Formula  Symmetry  Functional  Remark  PbF2–CdF2 mixing energy (Fm-3m endmembers as reference) [meV per atom]
CdPbF4  P4/mmm  DFT-PBEsol  doubtful: the cell and its end members may not have kept one structure  14.81